Simulation summary

bare AlN(10-10), O atom (bonded to H and O, and to Al of the surface) of intact adsorbed H2O2, coverage 1.08 per nm²; r2SCAN ΔSCF on r2SCAN+rVV10 geometries (remark: not checked against measurements; at best metastable, as a reacted form is lower); initial-state part of the O 1s shift (relative to O bonded to H and O in gaseous H2O2) 1.66 eV
interstitially dissolved C at the 53° asymmetric (12 -10 -2 3)/(-4 -6 10 13) grain boundary of hcp Ru, ML-potential energy ranking 90 of 123 (1 = lowest energy), solute loading 0.77 atoms per nm²; DFT-r2SCAN; shortest C–Ru interatomic distance 1.97 angstrom; Bader charge on the carbon solute -0.90 e; C solute Voronoi volume 8.2 Å3
CoCl2 adsorbed on Co/Si-terminated CoSi2(110); detailed balance with unit sticking on optB88-vdW//rev-vdW-DF2 (remark: the same calculation in rev-vdW-DF2 missed its lab check on binding energies); log10 of the desorption rate constant in s⁻¹ at 200 °C -17.6; log10 of the desorption rate constant in s⁻¹ at 300 °C -11.5; log10 of the desorption rate constant in s⁻¹ at 400 °C -7.2
tetragonal P42/nmc ZrO2 with Sc and V substituting 6.25% and 6.25% of the cations, respectively, relaxed lattice parameters and positions (zero stress), one Zr28Sc2V2O64 SQS, no configurational averaging; r2SCAN+rVV10; Q_Bader(Sc), mean 2.15 e; Q_Bader(Zr), mean 2.70 e; Q_Bader(V), mean 2.32 e; Q_Bader(O), mean -1.32 e
a-In–Ga–Zn–O with cation ratio In:Ga:Zn = 10:1:1, O atom (bonded to 3 In at 2.06 to 2.18 Å) (the lower in coupling of 2 such), quenched sample no. 1, free of defects; DFT-r2SCAN (remark: such values missed their lab check; a learned potential made the glass); ¹⁷O quadrupolar coupling constant C_Q -3.98 MHz; EFG asymmetry parameter η 0.85
second intermediate in the aqueous cleavage of the Si-N bond of SiF2-NH in the ring SiF2NH(SiH2NH)2 (a cluster model of silicon nitride) by HF, 3 further explicit waters, etchant at 1 mol/L, associative path; at this point: adduct; ωB97M-V/SMD//B3LYP-D4; Wiberg index of the scissile Si–N bond to the leaving group 0.45; IAO charge on the central Si atom 1.94 e; leaving-nitrogen IAO charge -0.96 e
bare amorphous InGaZnO4, C atom (bonded to 3 H and N; one of 2 alike) of intact adsorbed SiH3(NMe2), coverage 0.86 per nm²; PBEsol ΔSCF on r2SCAN+rVV10 geometries (remark: not checked against measurements; one small patch, and a learned potential made the glass; at best metastable, as a reacted form is lower); core-level C 1s binding-energy shift (relative to C bonded to 3 H and N in gaseous SiH3(NMe2)) -0.44 eV
reaction HMe-amd* → Me-amd* + H* on Co/Si-terminated CoSi(100), HMe-amd: N,N'-dimethylacetamidine, Me-amd: N,N'-dimethylacetamidinate; harmonic transition-state theory on rev-vdW-DF2 (remark: this method missed its lab check on barriers); lg(k_fwd/s⁻¹) at 200 °C 8.8; lg(k_fwd/s⁻¹) at 300 °C 9.7; lg(k_fwd/s⁻¹) at 400 °C 10.4; log10 of the reverse rate constant in s⁻¹ at 300 °C, per site at unit coverages 4.1; base-10 logarithm of the reactive sticking coefficient at 300 °C 0.0
gaseous Ru(N(CH3)2)Cl3; ωB97M-V//ωB97X-D3(BJ); ground-state multiplicity 1
the gas-phase reaction RhCp(CO)(OH2) → RhCp(CO) + H2O; a collision-limit estimate on r2SCAN-D4//PBE0-D3(BJ) (remark: not checked against measurements; the program warned about an electronic state; a ground state's spin is unsure); common logarithm of an upper bound on the high-pressure-limit rate constant in s⁻¹ at 200 °C 8.6; common logarithm of an upper bound on the high-pressure-limit rate constant in s⁻¹ at 300 °C 10.0; common logarithm of an upper bound on the high-pressure-limit rate constant in s⁻¹ at 400 °C 11.0
gas-phase reaction HN(CH3)2 + Si(OCH3)(OSiH3)3 → Si(OH)(OSiH3)3 + N(CH3)3, second reactant: a molecular model of a methoxy group; surface modeled: silica; transition-state theory with Eckart tunneling on r2SCAN-D4//ωB97X-D3(BJ) (remark: not checked against measurements); log10 k_HPL at 100 °C (k in cm³/molecule/s) -47.2; log10 k_HPL at 200 °C (k in cm³/molecule/s) -40.5; log10 k_HPL at 300 °C (k in cm³/molecule/s) -36.0; log10 k_HPL at 400 °C (k in cm³/molecule/s) -32.8
monolayer GeSe in the SnS structure, in a form with the polar displacement along the diagonal, on its own relaxed lattice; DFT (LDA) (remark: not checked against measurements); energy relative to the polar phase 5.93 meV per 4-atom cell
acetone adsorbed on bare Ge(100), with buckled dimers (p(2×2)), molecular adsorption, coverage 0.78 nm⁻²; ωB97M-V//r2SCAN+rVV10 (remark: the same calculation in r2SCAN+rVV10 missed its lab check); energy of adsorption, negative when adsorption is favorable -1.04 eV
Nb (space group Im-3m), Ru diffusion via vacancies, Nb-site substitutional–vacancy pair, vacancy also on the Nb site; RPBE on r2SCAN geometries (remark: the same calculation in r2SCAN missed its lab check on differences between solutes); Q with thermal equilibrium vacancies 4.00 eV; activation energy of diffusion at a fixed vacancy concentration 1.39 eV
β-Si3N4(0001) surface with 6.0 OH/nm² and 6.0 NH/nm², reaction O-H* + HfCl4 → O-HfCl3* + HCl (first ligand exchange), 1.50 nm² surface cell; RPBE//r2SCAN+rVV10 (remark: r2SCAN+rVV10 missed its lab check on barriers; a lower path may exist); activation barrier from the adsorbed state 1.18 eV; apparent barrier referenced to separated reactants 1.47 eV; activation energy of the reverse reaction starting from an intermediate 0.35 eV; max(E_j − E_i) over all states i and later states j of the reaction path, including the desorbed state 1.47 eV
α-quartz SiO2 (space group P3221), As on Si's site next to interstitial O, charge -1; DFT-r2SCAN; Bader partial charge q on one oxygen atom lying 3.9 Å from the defect center -1.62 e; Bader partial charge q on one oxygen atom lying 5.3 Å from the defect center -1.61 e
zircon-type ZrSiO4, Na_i diffusion, path: the lowest for long-range travel along one line, charge +1; DFT-PBEsol (remark: not checked against measurements); ΔP_min, lowest principal value of the transition-state elastic dipole tensor less the orientational average of the ground-state one (P > 0 for expansion) -1.6 eV; intermediate principal value of the saddle-point elastic dipole tensor relative to the orientation-averaged ground state (positive = expansive) 1.1 eV; highest principal value of the activation elastic dipole tensor (saddle point minus orientation-averaged ground state, positive for expansion) 2.1 eV
Mo(N(CH3)2)3(ad) → Mo(N(CH3)2)2(ad) + N(CH3)2(ad) on Mo3Si(110) (Si-terminated); RPBE//rev-vdW-DF2 (remark: this method puts whole depositions too far uphill); ΔE of reaction with adsorbates at infinite separation -0.39 eV
free-standing HfO2 slab (parent phase: tetragonal P42/nmc, orientation: (101), cation layers: 6), indexed on a 3.6 × 3.6 × 5.2 Å cell, 1×2 cell, bare, doped with 2 Al for Hf and 1 O vacancy per 89 Å² cell, dopants in the outermost cation layer; r2SCAN+rVV10 (remark: not checked against measurements; the k-mesh can miss a band edge); IE (dopant-side face) 7.01 eV; ionization potential on the side away from the dopants 7.15 eV; surface electron affinity on the side of the slab closer to the dopants 2.47 eV; electron affinity (E_vac − E_C), far face 2.61 eV; calculated band gap (counting any surface states) 4.53 eV
SiC (space group P63mc), 4H polytype, in tension along [2-1-10], other stresses relaxed; DFT-r2SCAN; length of the most stretched Si–C bond at 27.5% tensile strain 2.179 angstrom; length of the most stretched Si–C bond at 30% tensile strain 2.207 angstrom; length of the most stretched Si–C bond at 32.5% tensile strain 2.233 angstrom; length of the most stretched Si–C bond at 35% tensile strain 2.260 angstrom; length of the most stretched Si–C bond at 37.5% tensile strain 2.287 angstrom
amorphous Al2O3 surface with an OH density of 7.2 nm⁻², reaction O-H* + B2H6 → O-B2H5* + H2, 10 Pa gas pressure, 1.11 nm² cell; transition-state theory on ωB97M-V//r2SCAN+rVV10 (remark: not checked against measurements; one patch of a glass that a learned potential made; other bonds change too; the slab has a lower form); Arrhenius activation energy for desorption of the gaseous product at 250 °C 0.04 eV; log10 of the rate coefficient for desorption of the gaseous product in s⁻¹ at 250 °C 12.7
bare (110) face of molybdenum, reaction MoO2Cl2 → MoO2Cl* + Cl* at a full inhibitor layer of acetic acid (bound by AcOH → C2H3O* + O* + ½ H2; 3.9 per nm²), less one molecule per cell,, 1.54 nm² supercell; r2SCAN+rVV10; shorter of the two Mo-Cl distances involved in the reaction at the transition state 2.47 angstrom; longer forming-or-breaking Mo-Cl distance at the TS 3.63 angstrom
amorphous In-Ga oxide (In:Ga = 1:1), O atom (bonded to 2 In and 1 Ga; to 2 In and 2 Ga without the defect; 2.55 Å from the defect) at an O vacancy (charge 0; the missing O was bonded to 2 In and 1 Ga; nearest metals Ga at 1.5 Å, In at 1.7 Å, In at 2.7 Å, Ga at 3.1 Å and Ga at 3.2 Å); DFT-r2SCAN (remark: such values missed their lab check; a learned potential made the glass); ¹⁷O quadrupolar coupling constant C_Q 4.19 MHz; EFG asymmetry parameter η 0.79
WSi2 (space group I4/mmm), free-standing 0.78 nm thick (001) film, 6 atomic layers, both faces Si-terminated and cut 1.29 Å above the next W layer; DFT-r2SCAN; relaxed interlayer distance between layers 1 and 2 from the top 1.240 angstrom; relaxed interlayer distance between layers 2 and 3 from the top 1.284 angstrom; relaxed interlayer distance between layers 3 and 4 from the top 1.259 angstrom